With GGA-PBEsol, we obtain for rhombohedral Ni₄GeSi₃ in R3 (-1.5% (0001) biaxial strain) an out-of-plane strain ε⊥ for the (0001) orientation of 1.687 %. With GGA-PBEsol, we obtain for rhombohedral SnGeSe₂ in R3̄m (+0.5% (0001) biaxial strain) an out-of-plane strain ε⊥ for the (0001) orientation of -0.474 %. Calculations on trigonal MgZn₃O₄ in P3m1 (-2.4% (0001) biaxial strain) with GGA-PBE yield an out-of-plane strain ε⊥ for the (0001) orientation of 2.216 %. Calculations on hexagonal SnMoS₂Se₂ in P6̄m2 (+3% (0001) biaxial strain) with rev-vdW-DF2 yield an out-of-plane strain ε⊥ for the (0001) orientation of -1.542 %. With GGA-PBEsol, we obtain for rhombohedral BiIn₃O₆ in R3 (+1% (0001) biaxial strain) an out-of-plane strain ε⊥ for the (0001) orientation of -1.159 %. With GGA-PBEsol, we obtain for rhombohedral SnGeSi₁₂ in R3m (+1.5% (0001) biaxial strain) an out-of-plane strain ε⊥ for the (0001) orientation of -0.693 %. Calculations on hexagonal TaNbN₂ in P6̄ (-1.6% (0001) biaxial strain) with GGA-PBE yield an out-of-plane strain ε⊥ for the (0001) orientation of 0.893 %. Calculations on rhombohedral PbCdTe₂ in R3̄m (+1.5% (0001) biaxial strain) with GGA-PBEsol yield an out-of-plane strain ε⊥ for the (0001) orientation of -1.704 %. Calculations on Ti3B2Si in P63/mmc (-1.6% biaxial strain in the (0001) plane) with GGA-PBE yield an out-of-plane strain ε⊥ for the (0001) orientation of 1.325 %. With GGA-PBE, we obtain for rhombohedral HfZrC₂ in R3̄m (+2% (0001) biaxial strain) an out-of-plane strain ε⊥ for the (0001) orientation of -1.071 %. Calculations on rhombohedral ScBi₂TiO₆ in R3 (-4.5% (0001) biaxial strain) with GGA-PBE yield an out-of-plane strain ε⊥ for the (0001) orientation of 8.517 %. Calculations on rhombohedral Al₇As₄Sb₃ in R3m (-3% (0001) biaxial strain) with GGA-PBE yield an out-of-plane strain ε⊥ for the (0001) orientation of 1.560 %. With GGA-PBEsol, we obtain for hexagonal LaNi₂Zn in P6₃/mmc (+2.4% (0001) biaxial strain) an out-of-plane strain ε⊥ for the (0001) orientation of -2.401 %. Calculations on WCu in R-3m (-1.5% biaxial strain in the (0001) plane) with GGA-PBEsol yield an out-of-plane strain ε⊥ for the (0001) orientation of 0.785 %. Calculations on rhombohedral PtCoOSe in R3m (+1.6% (0001) biaxial strain) with GGA-PBEsol yield an out-of-plane strain ε⊥ for the (0001) orientation of -0.837 %. With GGA-PBE, we obtain for rhombohedral K₂CdSe₂O₆ in R3̄m (+0.5% (0001) biaxial strain) an out-of-plane strain ε⊥ for the (0001) orientation of -0.330 %. With PBE+D3(BJ), we obtain for rhombohedral Sb₂S₃ in R3̄m (-1.2% (0001) biaxial strain) an out-of-plane strain ε⊥ for the (0001) orientation of 1.200 %. Calculations on rhombohedral GaAl₃PAs₃ in R3m (+2% (0001) biaxial strain) with GGA-PBE yield an out-of-plane strain ε⊥ for the (0001) orientation of -0.911 %. With GGA-PBE, we obtain for rhombohedral TaNb₃Co₈ in R3m (-1% (0001) biaxial strain) an out-of-plane strain ε⊥ for the (0001) orientation of 0.707 %. Calculations on rhombohedral Sc₃Al₂N₅ in R3̄m (-4.5% (0001) biaxial strain) with GGA-PBEsol yield an out-of-plane strain ε⊥ for the (0001) orientation of 1.792 %. With GGA-PBEsol, we obtain for hexagonal LaGa₂ in P6/mmm (+1.5% (0001) biaxial strain) an out-of-plane strain ε⊥ for the (0001) orientation of -1.171 %. With GGA-PBE, we obtain for rhombohedral AsMn₂SbO₆ in R3m (-1.5% (0001) biaxial strain) an out-of-plane strain ε⊥ for the (0001) orientation of 1.135 %. Calculations on hexagonal Sc₂GaAlO₆ in P6̄m2 (-3% (0001) biaxial strain) with LDA yield an out-of-plane strain ε⊥ for the (0001) orientation of 2.882 %. With GGA-PBE, we obtain for trigonal GaAlN₂ in P3m1 (-1% (0001) biaxial strain) an out-of-plane strain ε⊥ for the (0001) orientation of 0.486 %.